1. NaLi(BF4)2 (P21/c): r2SCAN0 computed band gap 12.0 eV
2. Li2Fe2(SO4)2F3 (R3): r2SCAN+U computed band gap 0.8 eV